When alpha-Y2Si2O7 [P-1] is calculated with PBE0, the net magnetic moment is 0.00 μB/atom.
We ran r2SCAN on the (111) surface of Ni4Zn2AlGe [Pmmm] (no spin) and found that its surface energy is 1.53 J/m2.